First-principles data

| formula | system | functional | remark | Zr Bader charge (ground state) [e] | final-state partial charge on Zr from Bader analysis, including the charge of the core hole [e] |
|---|---|---|---|---|---|
| hydroxylated m-ZrO<sub>2</sub>(-111) at a bridging OH coverage of 4.5 nm⁻² | surface Zr atom (bonded to 6 O, and to Br of the adsorbate; 1.7 Å below the adsorbate-free surface's top heavy atom) beside reacted HBr (split into Br (on Zr) and H (on O)), coverage 0.75 per nm² | r2SCAN on r2SCAN+rVV10 geometries | other products may be lower | 2.61 | 2.62 |